DFT results

formula, system, theory, remark, result
a free-standing (101) film of 8 cation layers cut from polar orthorhombic (Pca21) Hf0.5Zr0.5O2, "polar axis c, Hf and Zr in alternate planes, with 2 × (F⁻ added on the positive face and O replaced by F on the negative face) per 37 Å² cell", HSE06 on r²SCAN+rVV10 geometries, not checked against measurements; includes the effect of the field from its faces' net charge; it may have no barrier to the lower form; only metastable, "slab excess energy over the bulk crystal and isolated HF and H2O at 0 K, divided by the combined area of both faces 0.725 J/m²; energy measured from bulk monoclinic (P21/c) and reservoirs of free HF and H2O at 0 K 274.7 meV per cation; surface charge-pair formation energy E_f with respect to the clean film (per pair, HF in, H2O out, favorable if negative) -2.459 eV"
a free-standing (110) film of 8 cation layers cut from cubic (Fm-3m) ZrO2, with 2 H2O taken up on each face per 36 Å² cell, one-shot HSE06 on r²SCAN+rVV10 orbitals and geometries, "not checked against measurements; the film left that phase as it relaxed, and what it became depends on the search", "surface excess energy per unit area relative to the parent crystal and gaseous H2O at 0 K, averaged over both sides -0.237 J/m²; relative energy (references: bulk monoclinic P21/c and free H2O, 0 K) 107.0 meV per cation"
free-standing (100) slab of tetragonal (P42/nmc) HfO2 with 8 cation layers, "indexed on a 3.6 × 3.6 × 5.2 Å cell, at +3% biaxial strain, bare", HSE06 on r²SCAN+rVV10 geometries, "not checked against measurements; the film left that phase as it relaxed, and what it became depends on the search", "(E_slab − N·E_bulk)/(2A), with E_bulk at the same strain as the slab 1.176 J/m²; relative energy (unstrained monoclinic P21/c bulk taken as zero) 556.1 meV per cation; abs(E_vac(top face) − E_vac(bottom face)) 0.00 eV"